Relaxed structures from a DFT study of one impact of a neutral 15 eV Ar atom on a rearranged form of amorphous SiO2 with F; incident along the normal, aimed at a point 0.1 Å from the highest atom, on a line that passes 0.10 Å from F 0.8 Å above the top and 1.02 Å from Si 0.4 Å below the top

They can include metastable forms, forms that only their symmetry keeps from distorting, and reference structures, such as a clean host or a free molecule. Many lattices were held, and may come from another functional. Learned potentials proposed many of the starting structures, and made any amorphous part.

A slab after an impact (1 Ar, 12 F, 12 H, 108 O and 58 Si atoms), relaxed in r2SCAN with the first 38 atoms held:
191
Lattice="11.8639 12.0409 0 -12.2324 12.0409 0 0 0 24.7" pbc="T T F"
H -5.553 8.504 2
H 6.495 8.504 2
H 1.397 2.37 2.221
H -0.609 11.547 2.235
H 1.212 14.411 2.221
H -6.341 16.294 2.189
H 5.707 16.294 2.189
H -0.793 23.588 2.235
O 0.269 11.59 2.618
O 0.085 23.631 2.618
O 0.771 2.226 2.933
O 0.587 14.267 2.933
O -4.071 15.686 3.092
O 7.977 15.686 3.092
H -1.415 4.226 3.212
H -1.599 16.267 3.212
Si -5.477 8.685 3.449
Si 6.571 8.685 3.449
Si -5.627 15.999 3.436
Si 6.421 15.999 3.436
O -4.856 10.182 3.744
O 7.192 10.182 3.744
Si -11.461 12.805 3.654
Si 0.587 12.805 3.654
H 2.94 4.14 3.884
H 2.756 16.181 3.884
Si -2.604 3.98 4.027
Si -2.789 16.021 4.027
O -4.499 7.546 4.092
O -6.972 8.57 4.086
O 5.076 8.57 4.086
O -6.291 14.709 4.147
O 5.757 14.709 4.147
O -4.683 19.587 4.092
O -9.996 12.446 4.21
O 2.052 12.446 4.21
O -5.744 17.223 4.481
O 6.304 17.223 4.481
O -3.199 12.165 4.544
O 8.848 12.213 4.502
O -0.397 0.817 4.767
O -2.954 5.393 4.794
O -0.594 12.859 4.761
O -3.133 17.43 4.777
O -2.299 2.684 4.933
O -2.542 14.701 4.941
Si -4.369 6.176 4.957
Si -4.138 10.919 5.013
Si 7.956 10.925 4.985
Si -4.552 18.226 4.979
O -8.259 10.722 5.133
O 3.932 10.71 5.129
Si -2.103 13.175 5.223
Si 9.956 13.179 5.214
Si 2.776 4.323 5.292
Si 2.556 16.285 5.293
O 2.717 8.429 5.438
Si 4.208 9.113 5.374
Si -7.817 9.19 5.363
Si 3.096 12.059 5.414
O 2.427 5.867 5.5
Si -9.008 12.129 5.465
Si 5.002 14.638 5.601
Si -7.033 14.661 5.614
O 2.219 17.835 5.551
O -7.857 13.261 5.674
O 4.176 13.252 5.659
O 2.681 20.393 5.673
O 9.033 10.01 5.8
O -3.158 9.9 5.853
O -8.047 15.876 5.91
O 3.984 15.856 5.91
O 1.614 3.419 5.994
O 1.394 15.356 5.962
O -5.297 11.414 6.062
O 6.805 11.383 6.055
Si 2.368 7.187 6.428
O -4.582 6.437 6.523
O -4.703 18.491 6.536
Si 2.485 19.045 6.564
O 5.029 8.721 6.719
O -6.875 9.016 6.707
O 2.226 11.882 6.784
O -9.904 12.039 6.827
O 9.954 13.064 6.846
O -5.948 14.869 6.805
O 6.08 14.868 6.781
O -2.101 13.026 6.854
O 0.834 7.181 7.073
O -0.664 3.32 7.297
O -0.811 15.255 7.336
Si -2.955 9.695 7.447
Si 9.258 9.761 7.399
O 3.88 18.788 7.391
O -3.277 3.227 7.52
Si 0.944 3.394 7.467
Si 0.795 15.282 7.473
O 1.231 19.146 7.587
Si -1.898 2.39 7.748
O 3.339 7.177 7.674
Si -5.237 11.536 7.688
Si 6.899 11.509 7.675
O -3.432 15.213 7.672
O -3.051 20.221 7.665
Si -2.059 14.363 7.802
O -3.121 8.149 7.854
O -1.466 10.158 7.934
Si 7.166 14.594 7.915
Si -4.322 19.214 7.932
O -1.531 22.358 7.908
F 5.325 6.04 8.04
Si -4.265 7.007 7.978
Si 4.972 7.639 8.049
Si -7.088 7.98 7.959
O 7.394 13.003 8.047
Si -4.901 14.589 7.977
O -4.672 12.988 8.054
O -4.107 10.507 8.246
O 8.055 10.516 8.208
O 1.332 13.945 8.226
O 1.531 2.121 8.272
O 1.225 4.786 8.274
Si 1.878 12.424 8.258
Si -10.219 12.61 8.317
O 1.192 16.606 8.316
Si 0.575 6.266 8.383
O 6.63 7.956 8.449
O -6.651 11.318 8.444
O 5.456 11.319 8.392
O -1.031 6.169 8.636
O -5.66 7.551 8.576
Si 0.676 18.101 8.707
O -0.938 18.165 8.782
O 0.69 11.449 8.874
O -3.65 5.912 9.007
O -11.402 11.721 8.99
O -3.646 18.132 8.968
O -7.917 8.622 9.176
Si -0.69 10.73 9.216
O 3.169 12.356 9.219
O -8.858 12.565 9.211
O -1.746 2.041 9.316
O -1.805 13.926 9.341
Si -0.878 22.896 9.295
O 6.753 15.077 9.408
O 4.45 8.305 9.493
O -5.357 14.95 9.496
Si -2.209 6.016 9.713
O 1.187 7.022 9.714
Si 4.635 11.841 9.692
Si -7.499 11.864 9.74
Si -2.244 18.247 9.748
O 1.335 18.481 10.129
O -0.307 9.309 10.166
O -1.678 11.507 10.221
O 10.244 11.661 10.179
O -0.471 21.627 10.223
O 5.413 13.043 10.436
Si 9.661 13.123 10.533
Ar 3.851 4.376 10.634
F -1.957 4.741 10.603
O -6.557 12.868 10.588
Si -2.294 12.994 10.555
Si 6.677 14.025 10.649
O -2.196 19.625 10.595
O -2.227 7.341 10.702
Si 1.073 8.247 10.706
Si -8.019 9.059 10.721
Si -5.295 13.866 10.712
Si 4.033 9.088 10.78
O 4.444 10.644 10.761
O -7.897 10.663 10.755
O -3.892 13.015 10.758
O 8.064 13.189 10.799
F -2.134 17.028 10.759
O 2.369 9.085 10.985
Si -1.296 8.449 11.344
Si -1.15 20.624 11.299
O 2.469 20.567 11.361
Si 1.478 19.298 11.508
F -6.832 8.452 11.566
F -1.549 1.586 11.876
F -1.623 13.475 11.894
F 6.406 14.881 11.945
O 0.087 7.887 11.979
O 0.03 19.787 12.012
F 4.599 8.446 12.105
F -5.398 14.64 12.078
F -2.128 9.459 12.183
F -1.926 21.401 12.42
F 2.044 18.325 12.602
